* β-Ga₂O₃ in C2/m, monoclinic, Gd substitutional on Ga, Wyckoff letter i, multiplicity 4, bonded to 6 O, mean bond length 2.00 Å: r²SCAN d_min(Gd–O), q = 0 2.17 angstrom, off-center distance of the Gd dopant, charge state 0 0.24 angstrom
* C-type Y₂O₃, Gd substitutional on Y, Wyckoff position 24d, coordinated by 6 O at an average distance of 2.28 Å: DD-RSH-CAM (remark: this charge state isn't settled) d_min(Gd–O), q = +2 2.24 angstrom, off-center distance of the Gd dopant, charge state +2 0.19 angstrom, d_min(Gd–O), q = 0 2.30 angstrom, off-center distance of the Gd dopant, charge state 0 0.01 angstrom, d_min(Gd–O), q = -1 2.28 angstrom, off-center distance of the Gd dopant, charge state -1 0.13 angstrom